{"compound": "amorphous HfO₂ surface at a coverage of 6.7 OH per nm²", "system": "surface Hf atom (bonded to 7 O; 3.1 Å below the adsorbate-free surface's top heavy atom) beside intact adsorbed TiF4, adsorption density 0.84 nm⁻²", "method": "PBEsol ΔSCF on r2SCAN+rVV10 geometries", "remark": "its lab check passed, but had no case like this; one small patch, and a learned potential made the glass; partly dissociated, with a bond stretched by over 18%; a bond of the surface opens; less sure for a transition metal in a compound", "Hf 4f7/2 chemical shift referenced to the substrate's own Hf 4f7/2 line [eV]": 0.50}